DFT results

gaseous Te(tBu)Cl⁻, doublet, anion of: (tert-butyl)chlorotellurium | ωB97X-D3(BJ) | Hirshfeld charge q(Te): -0.16 e | Hirshfeld partial charge of the t-Bu group: -0.28 e | Hirshfeld charge q(Cl): -0.56 e | integrated spin density on the Te atom (Hirshfeld partitioning): 0.71 | Hirshfeld spin density on the tert-butyl group: 0.06 | integrated spin density on the Cl atom (Hirshfeld partitioning): 0.23
gaseous TePhCl, name: chloro(phenyl)tellurium | ωB97X-D3(BJ) | Hirshfeld charge q(Te): 0.18 e | Hirshfeld population charge on the phenyl ligand: 0.00 e | Hirshfeld charge q(Cl): -0.18 e